triclinic AgZnF₅ (space group P1̄, no. 2)
functional: r2SCAN meta-GGA
elastic constant C45: -7.9 GPa
elastic constant C46: 4.3 GPa
elastic constant C56: -18.7 GPa

orthorhombic CuZn₂Al (space group Pmmn, no. 59)
functional: r2SCAN meta-GGA
Cu-site Vzz: 1.12 ×10²¹ V/m²
asymmetry parameter of the electric field gradient at Cu: 0.47
absolute value of eQV_zz/h at the copper nucleus: 5.94 MHz
position of the highest-frequency peak in the copper NQR spectrum: 3.08 MHz
Zn-site Vzz: 2.22 ×10²¹ V/m²
asymmetry parameter of the electric field gradient at Zn: 0.29

tetragonal Sc₂MgAl₉ (space group P4/mmm, no. 123)
functional: r2SCAN meta-GGA
small-sphere absorption in water over the 400–700 nm range: 8.3 μm²/μm³
small-sphere absorption in water over the 700–1350 nm range: 3.6 μm²/μm³

trigonal Pb₃Mn₃(TeO₆)(PO₄)₂ (space group P321, no. 150)
functional: r²SCAN+U
valence-band effective DOS at 300 K: 2.1e+20 cm⁻³
VB1–VB2 splitting in the spin channel of the VBM: 0.14 eV
energy separation between the spin-up and spin-down valence-band maxima: 0.21 eV

cristobalite-type PON (space group I2₁2₁2₁, no. 24)
functional: r2SCAN meta-GGA
density of states effective mass for electrons: 0.77 m0
300 K effective density of conduction-band states NC: 1.7e+19 cm⁻³
energy separation to the next conduction band: 0.20 eV
hole effective mass: 2.2 m0
mdh*: 2.2 m0
valence-band effective DOS at 300 K: 8.1e+19 cm⁻³

SrCu2Se2 (space group I4/mmm)
functional: r2SCAN meta-GGA
energy spacing of the two uppermost valence bands: 0.00 eV

orthorhombic Pt₂CdSi (space group Pmmn, no. 59)
functional: r2SCAN meta-GGA
width of the hyperbolic region: 0.00 eV
average interband dielectric loss factor ε″ over the 800–2500 nm band: 23

tetragonal Ba₂CuAu₃Ge₄ (space group P4̄m2, no. 115)
functional: r2SCAN meta-GGA
cell volume per atom: 22.1 Å³ per atom

monoclinic Ag₆Zn₂Al (space group C2/c, no. 15)
functional: r2SCAN meta-GGA
absolute value of eQV_zz/h at the aluminum nucleus: 0.768 MHz
position of the highest-frequency peak in the aluminum NQR spectrum: 0.211 MHz

orthorhombic Ag₂SbTe (space group Amm2, no. 38)
functional: r2SCAN meta-GGA
small-sphere absorption in water over the 400–700 nm range: 21 μm²/μm³
small-sphere absorption in water over the 700–1350 nm range: 3.7 μm²/μm³

tetragonal Rh₂TiAl (space group I4/mmm, no. 139)
functional: r2SCAN meta-GGA
Re(ε) at 633 nm: 11
optical dielectric constant (imaginary part, 633 nm): 21

orthorhombic CaMgCo₂F₈ (space group Cmmm, no. 65)
functional: r²SCAN+U
largest magnetic moment from the spin density integrated over an atomic sphere: 2.64 Bohr magnetons

La3Au3Zn8 (space group C2/m)
functional: r2SCAN meta-GGA
Zn 3d orbital occupancy per atom: 10
DOS-weighted average of E − EF over occupied Zn 3d states: -7.48 eV

Zr2SiAsTe2 (space group P-4m2)
functional: r²SCAN+rVV10
N(EF): 0.23 per eV per atom

rhombohedral Ba₂Pd₆SiP (space group R3̄m, no. 166)
functional: r2SCAN meta-GGA
mean Bader charge on barium atoms: 1.32 e
mean Bader charge on palladium atoms: -0.47 e
mean Bader charge on silicon atoms: 0.55 e
mean Bader charge on phosphorus atoms: -0.35 e

cubic Co₂GaAl (space group Fm3̄m, no. 225)
functional: r2SCAN meta-GGA
ΔHf: -0.36 eV/atom